| Compound | Symmetry | Theory | V/N [Å³/atom] |
|---|---|---|---|
| La4PtPSe2 | P2/m | r²SCAN+rVV10 | 28 |
| Br$_{8}$Ge$_{3}$Tl$_{2}$ | C2/m | r²SCAN+rVV10 | 33 |
| La$_{3}$Sn$_{2}$ | P4/mbm | r2SCAN | 34 |
| LaO$_{6}$PtSr$_{2}$ | P2$_{1}$/c | r2SCAN | 15 |
| Cl$_{3}$PTl | P$\bar{1}$ | r²SCAN+rVV10 | 31 |
| Cs2TcBr5F | I4mm | r²SCAN+rVV10 | 32 |
| Al$_{4}$GaIrY | P4/mmm | r2SCAN | 18 |
| C11H11F3O4 | C2 | r²SCAN+rVV10 | 9 |
| Ca2BiSbO6 | R3 | r2SCAN | 14 |
| Ba4LaCrTi4O15 | Cmmm | r²SCAN+U | 13 |
| Rh$_{5}$Sc$_{4}$Zr | P4/mmm | r2SCAN | 17 |
| ErRuSi | Pnma | r2SCAN | 17 |
| Na$_{2}$Ni$_{3}$O$_{6}$ | P$\bar{1}$ | r²SCAN+U | 10 |
| In$_{3}$RhY$_{2}$ | Pmm2 | r2SCAN | 24 |
| Zr8Pd3Ag | P4/mmm | r2SCAN | 20 |
| F$_{6}$Fr$_{3}$Np | C2/m | r²SCAN+U | 27 |